Relaxed structures from a DFT study of these cases:
- N on O's site with added H near the interface of amorphous Al2O3 on amorphous InGaZn4O7
- N on O's site near the interface of amorphous Al2O3 on amorphous InGaZn4O7

They can include metastable forms and reference structures, such as a clean host or a free molecule. Learned potentials proposed many of the starting structures, and made any amorphous part.

A periodic cell (Al52Ga11HIn11NO154Zn44, charge +3, net moment 1 μB), relaxed in HSE06:
274
Lattice="11 0 0 0 11 0 0 0 25.5228" pbc="T T T"
Al 3.677 1.387 0.008
Zn 3.63 4.423 0.021
Zn 0.607 1.379 0.139
O 5.578 3.933 0.146
O 8.609 7.788 0.18
Al 10.74 4.622 0.322
Zn 2.317 6.979 0.317
Zn 5.141 8.684 0.34
Zn 10.571 7.929 0.38
Ga 6.697 0.527 0.486
In 7.618 5.861 0.63
O 7.046 9.757 0.568
O 3.251 8.858 0.758
Zn 8.666 2.345 1.374
O 3.031 5.627 1.42
O 6.057 7.233 1.4
O 3.995 1.902 1.675
O 10.465 1.582 1.789
O 7.803 4.021 2.027
O 6.917 1.385 2.1
O 10.883 4.506 2.112
O 0.886 7.624 2.083
In 7.759 8.475 2.105
In 5.771 3.213 2.209
Zn 4.503 6.555 2.329
Zn 1.382 5.73 2.531
O 8.715 6.633 2.591
Zn 2.378 8.904 2.564
Zn 10.663 10.919 2.73
Ga 3.068 0.978 2.985
O 9.528 9.374 2.98
O 1.674 10.705 2.99
Zn 0.341 2.817 3.127
O 4.929 4.896 3.252
Zn 10.467 7.67 3.457
In 8.94 4.833 3.616
O 3.798 7.91 3.598
O 6.954 9.578 3.655
O 4.393 0.018 3.815
Zn 6.319 0.634 3.811
O 2.18 2.439 3.783
O 5.516 2.536 4.333
O 1.947 5.447 4.429
Zn 5.249 8.977 4.397
In 3.48 3.877 4.485
Ga 8.641 9.989 4.622
O 10.19 3.401 4.669
O 10.261 0.168 4.776
Zn 5.765 5.744 4.79
O 0.95 8.413 4.82
Zn 2.613 7.285 5.03
Zn 1.074 10.38 4.967
O 9.944 6.343 5.058
O 7.569 5.005 5.269
O 7.641 0.4 5.376
O 6.35 7.374 5.559
Zn 4.221 0.513 5.677
In 0.362 4.841 5.713
Zn 9.357 1.544 5.893
Ga 8.122 6.846 5.904
O 8.898 8.645 5.891
O 4.604 4.647 6.012
In 6.398 3.236 6.126
O 2.348 0.23 6.175
O 4.95 9.716 6.191
In 10.784 7.974 6.504
O 1.644 3.569 6.754
O 3.213 7.643 6.838
Zn 1.4 1.656 6.949
Zn 6.552 10.726 6.858
O 5.331 1.434 7.034
O 8.127 2.459 7.138
Zn 5.271 8.052 7.158
Zn 2.8 9.564 7.291
O 0.454 6.163 7.445
O 10.614 1.413 7.613
O 0.815 9.275 7.669
O 8.565 6.767 7.773
Zn 4.556 5.098 7.883
O 6.11 3.973 8.181
Zn 2.183 6.847 8.231
O 6.693 9.588 8.422
Zn 4.097 1.188 8.526
Zn 9.597 2.789 8.542
O 5.528 6.704 8.525
Zn 10.95 10.731 8.52
Ga 1.81 3.82 8.577
Zn 6.843 2.24 8.665
Zn 7.188 5.529 8.712
Zn 10.134 5.684 8.902
O 3.761 10.287 8.859
O 2.446 2.119 8.963
O 3.002 5.123 9.059
In 8.182 8.368 9.118
O 8.676 4.403 9.344
O 0.282 4.018 9.554
O 9.401 10.002 9.633
O 5.594 1.339 9.892
O 2.227 7.653 9.959
Zn 5.56 10.182 9.976
O 8.464 1.938 10.133
O 1.041 10.9 10.203
Zn 5.416 7.262 10.349
O 10.233 6.993 10.364
In 2.74 9.582 10.544
O 7.404 7.04 10.551
Ga 8.371 0.196 10.678
In 1.924 1.649 10.965
Ga 8.258 3.626 10.993
Zn 3.331 5.181 11.017
Ga 0.89 7.196 11.077
O 4.624 8.82 11.168
Zn 10.725 9.946 11.233
Ga 5.292 2.366 11.346
O 7.017 10.224 11.311
O 6.483 3.787 11.429
O 3.592 3.207 11.456
Zn 0.145 4.326 11.542
O 3.293 0.263 11.718
Zn 8.875 6.802 11.807
O 4.758 6.149 11.919
O 9.277 4.807 12.022
O 1.568 5.704 12.036
O 0.347 2.453 12.103
O 0.765 8.671 12.129
O 9.429 10.992 12.217
Zn 6.283 5.313 12.589
Zn 4.733 7.99 12.929
Ga 9.896 1.567 13.012
Zn 7.59 9.574 13.012
O 5.347 1.593 13.079
O 8.287 2.498 13.18
Al 3.873 0.521 13.337
Zn 3.65 3.231 13.416
O 8.827 7.988 13.45
Al 2.013 6.163 13.806
Zn 10.785 8.436 13.834
Zn 8.945 4.34 13.938
O 3.079 7.582 13.881
O 2.756 1.653 13.991
O 6.29 8.421 14.14
O 7.357 5.543 14.169
Ga 6.926 1.827 14.333
Zn 1.109 2.543 14.285
O 2.777 4.633 14.266
O 4.162 10.084 14.323
O 10.78 1.136 14.484
O 10.668 3.936 14.532
O 0.494 6.755 14.471
O 7.101 10.881 14.581
O 1.139 9.651 14.741
Al 7.721 7.398 14.917
Al 2.776 9.008 14.911
N 5.816 3.312 15.192
H 4.43 6.216 15.297
Al 5.716 9.84 15.301
Al 0.217 10.899 15.588
O 4.658 2.926 15.791
Al 6.462 5.072 15.816
O 4.579 5.519 15.949
O 7.966 1.786 15.958
O 9.597 10.176 15.985
Al 2.979 4.453 16.1
Al 8.053 0.041 16.189
O 1.609 3.259 16.234
Al 10.913 3.932 16.242
Al 0.576 6.75 16.234
O 6.66 6.755 16.207
O 9.08 7.463 16.206
O 2.211 6.108 16.284
O 3.272 8.688 16.534
O 5.391 0.215 16.595
O 7.868 4.432 16.739
O 6.679 9.166 16.682
O 10.575 5.509 16.923
O 0.918 0.553 16.971
O 0.49 8.294 17.119
Al 9.78 8.813 17.107
Al 4.951 1.779 17.238
O 10.051 2.925 17.299
Al 1.635 1.984 17.529
Al 8.186 2.721 17.491
Al 8.892 5.682 17.571
Al 3.554 6.351 17.587
Al 6.483 7.59 17.798
Al 2.1 8.791 17.846
O 7.772 0.071 17.933
O 3.338 1.594 17.905
O 3.313 4.575 17.912
O 6.257 2.661 18.081
Al 6.149 10.351 18.061
O 5.119 6.563 18.408
O 7.835 6.708 18.583
O 2.557 7.302 18.651
O 9.56 9.469 18.726
O 1.207 2.958 18.931
O 2.333 10.16 18.882
O 5.863 8.892 19.01
O 8.864 2.011 19.099
Al 10.298 3.161 19.144
O 9.26 4.675 19.097
Al 9.02 0.23 19.298
O 5.208 0.363 19.31
Al 3.417 0.49 19.317
Al 2.625 4.154 19.513
Al 5.859 3.18 19.723
O 1.255 5.329 20.015
O 4.046 3.082 20.108
O 6.552 4.769 20.072
Al 5.293 5.996 20.083
Al 10.101 8.577 20.122
Al 8.249 5.691 20.158
O 0.827 8.483 20.163
O 10.747 0.327 20.275
Al 2.088 7.023 20.34
O 9.422 7.059 20.479
Al 1.265 10.223 20.451
O 3.674 5.593 20.604
Al 5.058 8.703 20.583
O 7.845 10.849 20.601
O 2.509 0.521 20.827
Al 6.225 0.439 20.939
O 10.63 3.104 20.953
O 3.355 8.378 20.994
O 6.045 2.17 21.159
O 5.926 7.249 21.167
Al 0.665 4.453 21.412
O 5.327 10.074 21.615
Al 10.822 1.499 21.688
O 9.618 9.248 21.69
Al 4.377 2.671 21.86
O 2.264 3.821 22.018
O 8.439 5.607 22.024
O 1.895 6.652 22.12
Al 9.099 7.339 22.206
Al 8.494 10.537 22.259
O 1.018 10.147 22.377
O 9.31 1.188 22.54
Al 3.36 5.371 22.491
Al 2.418 0.388 22.612
O 4.055 1.193 22.775
O 4.789 4.132 22.808
Al 3.04 8.107 22.752
O 10.859 4.873 22.95
O 6.891 0.383 22.958
O 1.138 1.683 22.951
O 7.702 7.989 23.004
O 4.281 6.868 23.135
Al 6.043 7.273 23.072
Al 9.028 4.631 23.328
O 10.502 7.539 23.291
O 7.624 3.44 23.391
Al 10.683 9.361 23.376
Al 5.118 10.607 23.373
Al 7.953 1.722 23.532
O 3.323 9.889 23.482
Al 0.881 6.391 23.643
Al 1.711 3.325 23.757
O 9.023 10 23.921
Al 6.113 4.272 23.988
O 2.354 5.139 24.075
O 5.814 8.92 24.06
O 6.593 5.935 24.203
O 1.993 7.908 24.197
Al 7.763 8.926 24.554
O 3.082 2.776 24.735
Al 2.176 9.608 24.991
O 5.103 0.439 25.076
O 0.46 3.214 25.087
O 9.135 4.789 25.11
O 0.36 9.577 25.086
O 8.045 1.517 25.252
O 0.416 6.181 25.414
O 2.234 0.359 25.482

A periodic cell (Al52Ga11HIn11NO154Zn44, charge +3, net moment 1 μB), relaxed in HSE06:
274
Lattice="11 0 0 0 11 0 0 0 25.5228" pbc="T T T"
Al 3.716 1.347 0.035
Zn 3.679 4.404 0.047
Zn 0.64 1.328 0.191
O 5.634 3.936 0.15
O 8.63 7.743 0.176
Al 10.786 4.584 0.339
Zn 2.331 6.97 0.346
Zn 10.591 7.897 0.406
Zn 5.165 8.653 0.365
Ga 6.73 0.503 0.503
In 7.635 5.823 0.645
O 7.085 9.733 0.581
O 3.276 8.831 0.775
Zn 8.684 2.338 1.382
O 3.057 5.608 1.43
O 6.081 7.207 1.412
O 4.027 1.893 1.689
O 10.482 1.573 1.806
O 6.939 1.382 2.103
O 7.822 4.009 2.053
O 10.923 4.49 2.12
O 0.904 7.616 2.078
In 7.781 8.45 2.124
In 5.788 3.211 2.237
Zn 4.516 6.552 2.352
Zn 1.404 5.723 2.547
O 8.743 6.617 2.583
Zn 2.387 8.909 2.589
Zn 10.689 10.916 2.765
Ga 3.082 0.983 3.003
O 9.545 9.369 2.981
O 1.692 10.709 3.012
Zn 0.352 2.817 3.153
O 4.947 4.898 3.276
Zn 10.495 7.678 3.479
O 3.812 7.912 3.609
In 8.941 4.844 3.652
O 6.968 9.578 3.654
O 4.419 0.022 3.809
Zn 6.34 0.638 3.818
O 2.201 2.455 3.783
O 5.526 2.538 4.351
O 1.96 5.472 4.44
Zn 5.252 9.002 4.41
In 3.479 3.898 4.513
Ga 8.652 10.002 4.621
O 10.201 3.421 4.685
O 10.271 0.179 4.782
Zn 5.76 5.779 4.819
O 0.962 8.424 4.813
Zn 1.081 10.392 5.032
O 9.95 6.358 5.07
Zn 2.628 7.308 5.058
O 7.569 5.045 5.292
O 7.653 0.412 5.376
O 6.349 7.411 5.576
Zn 4.25 0.574 5.664
In 0.368 4.882 5.728
Zn 9.37 1.575 5.894
Ga 8.118 6.886 5.943
O 8.912 8.661 5.879
O 4.607 4.672 6.032
In 6.403 3.275 6.142
O 2.382 0.308 6.163
O 4.929 9.761 6.191
In 10.792 8.011 6.515
O 1.676 3.633 6.748
O 3.219 7.687 6.858
Zn 6.554 10.754 6.855
O 5.353 1.468 7.044
Zn 1.426 1.718 6.952
O 8.131 2.496 7.13
Zn 5.301 8.11 7.186
Zn 2.84 9.622 7.286
O 0.461 6.219 7.461
O 10.627 1.496 7.583
O 0.827 9.402 7.561
O 8.555 6.844 7.811
Zn 4.546 5.124 7.914
O 6.113 4.016 8.195
Zn 2.199 6.903 8.265
O 6.649 9.555 8.377
Zn 4.095 1.246 8.518
Zn 9.607 2.874 8.518
O 5.504 6.74 8.538
Zn 10.957 10.805 8.488
Ga 1.806 3.892 8.576
Zn 6.848 2.285 8.669
Zn 7.17 5.594 8.746
Zn 10.127 5.773 8.922
O 3.747 10.352 8.881
O 2.466 2.2 8.96
O 2.991 5.184 9.092
In 8.159 8.434 9.203
O 8.678 4.476 9.331
O 0.264 4.064 9.534
O 9.416 10.082 9.592
O 5.585 1.378 9.893
Zn 5.535 10.226 9.94
O 2.182 7.751 9.966
O 8.446 2.017 10.095
O 1.038 0.014 10.158
Zn 5.333 7.346 10.332
O 10.231 7.098 10.376
O 7.351 7.037 10.59
In 2.71 9.662 10.581
Ga 8.406 0.287 10.65
In 1.923 1.745 10.96
Ga 8.254 3.693 10.974
Zn 3.249 5.22 11.094
Ga 0.887 7.286 11.143
O 7.094 10.18 11.148
O 4.608 8.909 11.201
Zn 10.728 10.082 11.214
Ga 5.271 2.436 11.323
O 6.479 3.845 11.411
O 3.584 3.254 11.507
Zn 0.143 4.43 11.527
O 3.186 0.314 11.798
Zn 8.887 6.895 11.812
O 4.707 6.219 11.881
O 9.259 4.891 11.995
O 1.526 5.769 12.047
O 0.387 2.579 12.131
O 0.775 8.825 12.114
O 9.45 0.159 12.188
Zn 6.331 5.486 12.419
Zn 4.627 7.965 12.945
Zn 7.508 9.61 12.901
O 5.344 1.583 13.017
Ga 9.928 1.707 13.057
O 8.289 2.598 13.167
Al 3.837 0.553 13.386
O 8.781 8.139 13.364
Zn 3.824 3.285 13.506
O 2.933 7.628 13.824
Zn 10.77 8.577 13.797
Zn 8.879 4.522 13.894
Al 1.892 6.187 14
O 7.271 5.732 14.1
O 6.243 8.486 14.085
O 2.868 1.735 14.155
Ga 6.903 1.9 14.232
Zn 1.207 2.72 14.195
O 2.592 4.529 14.203
O 0.222 6.772 14.267
O 10.912 1.215 14.449
O 4.126 10.104 14.388
O 7.078 10.977 14.417
O 10.497 3.892 14.56
O 1.173 9.679 14.848
Al 7.729 7.531 14.871
N 5.739 3.4 14.995
Al 2.783 8.958 14.963
Al 5.763 9.895 15.198
Al 6.119 5.346 15.615
Al 0.267 10.995 15.594
O 4.809 2.943 15.854
O 4.397 5.604 15.923
O 7.837 1.775 15.973
Al 2.813 4.591 16.045
O 1.854 6.123 15.981
O 9.232 7.614 15.958
O 9.643 10.308 15.98
Al 0.134 6.786 16.055
Al 8.006 10.968 16.058
H 7.721 3.649 16.201
O 6.632 6.943 16.198
O 1.489 3.276 16.252
Al 10.78 3.85 16.252
O 7.558 4.541 16.544
O 7.031 9.426 16.471
O 5.387 0.151 16.612
O 3.281 8.431 16.569
O 10.383 5.446 16.905
Al 9.773 8.89 17.04
O 0.823 0.646 17.051
O 0.422 8.249 17.113
Al 5.002 1.748 17.209
O 9.637 3.121 17.365
Al 3.634 6.474 17.382
Al 1.705 2.008 17.506
Al 8.855 5.138 17.736
Al 8.127 2.055 17.761
O 3.146 4.678 17.825
Al 2.022 8.626 17.844
O 7.853 0.228 17.936
O 3.387 1.562 17.903
Al 6.564 7.359 17.899
Al 6.262 10.319 18.005
O 6.333 2.518 18.185
O 5.124 6.486 18.44
O 7.894 6.418 18.533
O 2.558 7.167 18.615
O 9.516 9.397 18.723
O 2.334 10.053 18.805
O 1.155 2.95 18.88
O 6.035 8.804 18.891
Al 3.444 0.353 19.247
O 5.235 0.196 19.303
O 9.066 1.82 19.279
Al 10.332 3.077 19.269
Al 9.152 0.068 19.426
Al 2.6 4.192 19.42
O 9.255 4.51 19.365
Al 5.829 3.152 19.765
O 4.028 3.122 20.06
O 6.534 4.72 20.137
O 1.245 5.251 20.07
Al 5.262 5.937 20.112
O 0.848 8.377 20.115
Al 10.124 8.484 20.102
O 10.829 0.18 20.322
Al 8.226 5.628 20.263
Al 2.141 6.928 20.324
Al 1.342 10.094 20.442
O 9.329 7.04 20.483
Al 5.121 8.668 20.511
O 3.647 5.58 20.625
O 7.848 10.748 20.612
O 2.576 0.408 20.785
O 3.397 8.349 20.94
Al 6.231 0.38 20.957
O 10.752 2.974 21.034
O 5.984 2.101 21.148
O 5.969 7.212 21.123
Al 0.742 4.347 21.473
O 5.372 9.988 21.621
Al 10.885 1.364 21.741
O 9.67 9.195 21.68
Al 4.281 2.67 21.853
O 2.356 3.715 22.072
O 8.471 5.583 22.098
O 1.93 6.624 22.125
Al 9.117 7.314 22.227
Al 8.497 10.437 22.281
O 1.097 10.034 22.363
O 9.336 1.093 22.535
Al 3.399 5.346 22.523
Al 2.479 0.306 22.588
Al 3.063 8.084 22.726
O 4.074 1.152 22.756
O 4.829 4.112 22.792
O 6.914 0.335 22.956
O 1.2 1.576 22.984
O 10.91 4.811 22.973
O 7.713 8.011 22.974
O 4.319 6.855 23.103
Al 6.071 7.26 23.069
O 10.533 7.487 23.29
O 7.67 3.388 23.386
Al 9.082 4.579 23.366
Al 10.731 9.302 23.38
Al 5.154 10.561 23.385
Al 7.993 1.665 23.534
O 3.37 9.848 23.485
Al 0.924 6.355 23.656
Al 1.77 3.255 23.805
O 9.066 9.938 23.931
Al 6.154 4.245 23.976
O 2.393 5.1 24.084
O 5.843 8.884 24.087
O 6.628 5.916 24.186
O 2.04 7.871 24.198
Al 7.787 8.891 24.576
O 3.157 2.746 24.753
Al 2.214 9.573 25.002
O 5.139 0.408 25.08
O 0.511 3.166 25.11
O 9.17 4.731 25.14
O 0.399 9.537 25.081
O 8.084 1.477 25.256
O 0.446 6.148 25.417
O 2.274 0.321 25.514

A periodic cell (Al52Ga11HIn11NO154Zn44, charge +3, net moment 1 μB), relaxed in HSE06:
274
Lattice="11 0 0 0 11 0 0 0 25.5228" pbc="T T T"
Al 3.683 1.374 -0.001
Zn 3.633 4.407 0.022
Zn 0.614 1.367 0.135
O 5.58 3.922 0.142
O 8.62 7.78 0.179
Al 10.753 4.615 0.314
Zn 2.338 6.96 0.29
Zn 5.149 8.673 0.336
Zn 10.584 7.919 0.386
Ga 6.701 0.519 0.482
In 7.626 5.857 0.631
O 7.059 9.751 0.56
O 3.255 8.842 0.746
Zn 8.665 2.344 1.364
O 3.033 5.619 1.415
O 6.059 7.229 1.401
O 3.991 1.896 1.665
O 10.467 1.581 1.778
O 7.803 4.019 2.022
O 6.916 1.382 2.093
O 10.89 4.502 2.103
O 0.879 7.625 2.087
In 7.762 8.473 2.103
In 5.771 3.213 2.207
Zn 4.5 6.556 2.329
Zn 1.381 5.734 2.525
O 8.711 6.63 2.592
Zn 2.375 8.902 2.552
Zn 10.656 10.92 2.723
Ga 3.063 0.98 2.98
O 9.526 9.375 2.979
O 1.669 10.704 2.982
Zn 0.337 2.819 3.124
O 4.922 4.897 3.25
Zn 10.466 7.674 3.465
In 8.933 4.832 3.618
O 3.789 7.91 3.597
O 6.95 9.583 3.646
O 4.386 0.021 3.813
Zn 6.31 0.641 3.811
O 2.178 2.441 3.777
O 5.52 2.543 4.318
O 1.937 5.451 4.429
Zn 5.252 8.972 4.393
In 3.47 3.883 4.484
Ga 8.633 9.999 4.617
O 10.183 3.406 4.664
O 10.25 0.178 4.767
Zn 5.756 5.742 4.789
O 0.937 8.418 4.833
Zn 2.601 7.292 5.032
Zn 1.058 10.385 4.958
O 9.937 6.348 5.061
O 7.561 5.011 5.269
O 7.633 0.409 5.375
O 6.334 7.375 5.555
Zn 4.195 0.491 5.678
In 0.352 4.845 5.717
Zn 9.35 1.554 5.894
Ga 8.109 6.856 5.895
O 8.885 8.653 5.883
O 4.594 4.648 6.015
In 6.381 3.234 6.122
O 2.322 0.221 6.181
O 4.953 9.711 6.185
In 10.764 7.969 6.512
O 1.625 3.578 6.762
O 3.186 7.648 6.849
Zn 6.538 10.738 6.857
O 5.306 1.44 7.011
Zn 1.399 1.661 6.973
O 8.121 2.475 7.14
Zn 5.233 8.048 7.153
Zn 2.753 9.562 7.304
O 0.437 6.161 7.46
O 10.595 1.424 7.61
O 0.779 9.263 7.697
O 8.559 6.788 7.764
Zn 4.544 5.103 7.893
O 6.101 3.979 8.179
Zn 2.16 6.855 8.256
O 6.684 9.646 8.446
Zn 4.079 1.179 8.509
O 5.534 6.716 8.525
Zn 10.922 10.743 8.513
Zn 9.598 2.806 8.557
Ga 1.799 3.832 8.587
Zn 6.848 2.245 8.654
Zn 7.187 5.538 8.67
O 3.741 10.28 8.849
O 2.423 2.114 8.934
Zn 10.149 5.7 8.943
O 2.99 5.135 9.063
In 8.158 8.391 9.09
O 8.67 4.437 9.344
O 0.279 4.005 9.59
O 9.362 10.026 9.636
O 5.579 1.366 9.857
O 2.22 7.634 9.997
Zn 5.539 10.2 10.001
O 8.459 1.974 10.151
O 1.018 10.909 10.186
O 10.253 6.986 10.414
Zn 5.425 7.269 10.36
In 2.723 9.574 10.541
O 7.413 7.12 10.568
Ga 8.352 0.228 10.692
In 1.889 1.66 10.944
Ga 8.239 3.674 10.992
Zn 3.275 5.234 11.048
Ga 0.904 7.189 11.159
O 4.621 8.828 11.173
Zn 10.697 9.934 11.195
Ga 5.249 2.428 11.273
O 3.546 3.228 11.392
O 6.964 10.342 11.37
O 6.468 3.813 11.455
O 3.292 0.28 11.65
Zn 0.146 4.358 11.598
Zn 8.865 6.826 11.824
O 4.753 6.16 11.914
O 0.329 2.461 12.134
O 9.256 4.821 12.051
O 1.563 5.705 12.106
O 0.747 8.712 12.13
O 9.438 0.004 12.215
Zn 6.228 5.314 12.667
Zn 4.695 7.963 12.947
O 5.278 1.649 13.014
Ga 9.887 1.574 13
Zn 7.538 9.547 12.995
O 8.28 2.511 13.219
Al 3.829 0.542 13.276
Zn 3.607 3.213 13.353
O 8.794 8.015 13.488
O 2.994 7.686 13.815
Zn 10.778 8.467 13.832
O 2.66 1.639 13.895
Zn 8.917 4.402 13.981
Al 2.06 6.191 13.989
O 6.254 8.454 14.149
Ga 6.845 1.802 14.185
O 2.804 4.598 14.238
O 7.32 5.581 14.214
Zn 1.065 2.578 14.297
O 4.148 10.152 14.294
O 0.454 6.792 14.48
O 10.607 1.239 14.608
O 10.641 3.984 14.58
O 7.051 10.958 14.578
O 1.108 9.743 14.702
Al 2.747 9.089 14.869
Al 7.687 7.414 14.951
N 5.885 3.223 15.204
Al 5.671 9.86 15.287
Al 0.175 10.928 15.602
H 9.113 1.832 15.652
O 4.7 2.793 15.713
Al 6.345 5.107 15.874
O 8.206 1.72 16.01
O 9.582 10.137 15.99
Al 3.076 4.438 16.058
O 4.615 5.385 16.091
O 2.229 6.111 16.125
O 1.643 3.254 16.216
Al 0.593 6.762 16.237
Al 7.965 10.857 16.235
Al 10.976 3.979 16.278
O 6.643 6.813 16.258
O 9.086 7.403 16.263
O 3.299 8.807 16.476
O 5.402 0.202 16.629
O 6.85 9.287 16.593
O 7.851 4.449 16.734
O 0.894 0.575 16.979
O 10.632 5.531 16.994
O 0.527 8.312 17.1
Al 9.808 8.783 17.114
Al 4.951 1.78 17.231
O 10.074 2.957 17.296
Al 1.654 1.991 17.519
Al 8.901 5.715 17.538
Al 3.679 6.267 17.492
Al 8.216 2.8 17.592
Al 2.163 8.773 17.812
O 3.349 1.583 17.904
O 3.224 4.558 17.918
Al 6.511 7.548 17.859
O 7.77 0.115 17.977
O 6.288 2.64 18.073
Al 6.167 10.382 18.091
O 5.153 6.543 18.467
O 7.867 6.7 18.621
O 2.619 7.251 18.555
O 9.559 9.445 18.727
O 1.212 2.929 18.939
O 2.357 10.139 18.869
O 5.882 8.887 18.959
O 8.914 2.009 19.124
O 9.231 4.629 19.067
Al 10.34 3.16 19.154
Al 9.041 0.223 19.309
O 5.214 0.353 19.338
Al 3.424 0.476 19.314
Al 2.616 4.141 19.514
Al 5.865 3.159 19.724
O 1.252 5.317 20.001
O 4.058 3.07 20.105
O 6.565 4.739 20.085
Al 5.303 5.961 20.117
O 0.856 8.456 20.12
Al 10.127 8.538 20.111
Al 8.269 5.661 20.159
O 10.76 0.311 20.276
Al 2.129 6.993 20.277
Al 1.28 10.199 20.431
O 9.478 7.008 20.486
O 3.673 5.577 20.609
Al 5.075 8.682 20.555
O 7.856 10.836 20.604
O 2.511 0.504 20.817
Al 6.24 0.426 20.97
O 10.645 3.111 20.964
O 3.373 8.354 20.952
O 6.061 2.16 21.162
O 5.948 7.241 21.16
Al 0.672 4.47 21.418
O 5.347 10.038 21.609
Al 10.834 1.496 21.68
O 9.632 9.221 21.673
Al 4.391 2.659 21.857
O 2.265 3.814 22.014
O 8.437 5.594 22.025
O 1.899 6.642 22.093
Al 9.113 7.323 22.201
Al 8.516 10.518 22.25
O 1.038 10.111 22.362
O 9.321 1.177 22.531
Al 3.362 5.363 22.487
Al 2.428 0.368 22.599
Al 3.038 8.093 22.717
O 4.069 1.172 22.757
O 4.796 4.124 22.802
O 6.898 0.369 22.946
O 1.149 1.662 22.943
O 10.861 4.874 22.953
O 7.715 7.978 22.999
O 4.288 6.864 23.115
Al 6.053 7.268 23.068
Al 9.033 4.623 23.329
O 10.508 7.527 23.292
O 7.631 3.429 23.392
Al 10.7 9.341 23.37
Al 5.125 10.58 23.369
Al 7.962 1.71 23.523
O 3.335 9.871 23.465
Al 0.89 6.387 23.633
Al 1.721 3.309 23.747
O 9.04 9.987 23.91
Al 6.118 4.264 23.986
O 2.363 5.132 24.069
O 5.826 8.908 24.059
O 6.596 5.929 24.202
O 2.003 7.896 24.176
Al 7.779 8.916 24.55
O 3.095 2.764 24.718
Al 2.187 9.593 24.976
O 5.108 0.423 25.068
O 0.471 3.204 25.078
O 9.143 4.781 25.11
O 0.372 9.562 25.078
O 8.051 1.504 25.244
O 0.431 6.175 25.409
O 2.242 0.346 25.464
